Crystal  Symmetry  Case  Functional  Remark  Result
alpha-Al2O3  -  Rh substituting for Al (RhAl), charge -1, spin 1/2, about C1 symmetry, nucleus: Al with 6 O at 1.82 to 2.03 Å, 2.76 Å from the atom with the most spin  r2SCAN on HSE06 geometries  the isotropic part lacks core polarization  isotropic ²⁷Al HFCC -4.70 MHz; ²⁷Al anisotropic hyperfine constant b (A∥ = a + 2b) 0.75 MHz
Si2CN4  Aea2  Li substituting for C (LiC), at chemical potentials of -1.95 eV (Li) and 0 eV (C) with respect to the elemental reference phases  r2SCAN with HSE06 band edges  the host itself is unstable; the chemical potentials are unsure; not converged with the cell's size; an unsure finite-size correction; not checked against measurements  formation energy in the +3 charge state with the Fermi level at the valence band maximum -0.83 eV; formation energy in the -3 charge state with the Fermi level at the valence band maximum 16.25 eV